{"formula": "CaGa4", "sg": "C2/m", "xc": "r2SCAN", "field gradient Vzz (Ca) [×10²¹ V/m²]": 0.73, "field gradient's asymmetry (Ca)": 0.23, "quadrupole coupling size (Ca) [MHz]": 0.720, "highest NQR line (Ca) [MHz]": 0.154}
{"formula": "hexagonal Ti3Nb", "sg": "P6_3/mmc", "xc": "r2SCAN", "resistivity times mean free path along worst axis [×10⁻¹⁶ Ω m²]": 8.99}